Computed values

Formula; Case; Theory; Remark; Infrared intensity (per cell, field normal to the surface) [km/mol]
a-InGaZnO₄ (6.9 OH/nm²); band of the symmetric W-F stretch of F bonded to W (one mode per cell) at the reacting site after the step O-WF5* + H2O → O-WF4(OH)* + HF (earlier: WF6 binds at O-H and loses F as HF), 1.2 nm² cell; rev-vdW-DF2; "not checked against measurements; one small patch, and a learned potential made the glass; the product may have lower forms"; 38
hydroxylated (101) face of α-cristobalite SiO₂ with 4.9 OH nm⁻² present as single silanols; "band of the torsion of OH bonded to Ge (mixed with the Ge-O stretch of OH bonded to Ge; the higher in wavenumber of 2 such; one mode per cell) at the reacting site after the step Ge-O-H* + Hf(NMe2)4 → Ge-O-Hf(NMe2)3* + HNMe2 (earlier: GeCl4 binds at O-H and loses Cl as HCl, then H2O replaces the grafted group's Cl with OH, releasing HCl (three times)), 1.6 nm² cell"; rev-vdW-DF2; "not checked against measurements; the product may have lower forms"; 0.3
β-Si3N4(0001) with 6.0 NH2 and 6.0 NH per nm²; band of the antisymmetric N-H stretch of weakly hydrogen-bonded NH2 bonded to Si (5 modes per cell) at the reacting site after the step N-H* + MoF6 → N-MoF5* + HF, 1.5 nm² cell; PBEsol; "not checked against measurements; other bonds also changed, which the equation doesn't show; the product may have lower forms"; 34
otherwise H-covered Si(001)-2×1; band of the symmetric C-H stretch of CH3 bonded to Si (one mode per cell) at the reacting site after the step SiH3CH3(g) → SiH3* + CH3* (at the two atoms of one dimer (bare Si and bare Si)), 2.4 nm² cell; r²SCAN+rVV10; "not checked against measurements; the product may have lower forms"; 1.8